Calculated properties

According to r2SCAN+rVV10, the etch step *RuOF2 + *F → RuOF3(g) (the Ru is an adatom, and takes F from the terrace) on Ru(0001) + 4.0 F nm⁻² (terrace) (cell area 1.01 nm²) (remark: not checked against measurements; other bonds change too; the open-shell product is less sure) has an overall barrier (largest rise from any state to a later one, desorption included) of 5.04 eV.
At the BEEF-vdW on rescaled rev-vdW-DF2 geometries level, inward migration of carbon at the Co/Si-terminated (110) surface of CoSi₂ (1.2 C/nm², most stable surface site → most stable subsurface site within the top 2.15 Å) (remark: not checked against measurements; a lower route may have been missed) shows an overall barrier (without zero-point energy) of 0.77 eV.